Calculated properties

[HISS] Zr8N3O2 [C2/m], (110) surface, 11.0 Å film (remark: doubtful: it includes the strain energy of another functional's geometry): surface energy γ = 1.97 J m-2
[MS0] BaMgO2 [Pnma], (010) surface, 8.7 Å film (remark: doubtful: it includes the strain energy of another functional's geometry): surface energy γ = 1.16 J m-2
[r²SCAN] NiAuSn2 [Pmmn], (100)-oriented surface, 7.7 Å thin film: surface energy γ = 0.73 J m-2
[GGA-PBEsol] SrAgBi [P63mc], (11-20) surface, 9.8 Å film: surface energy γ = 0.69 J m-2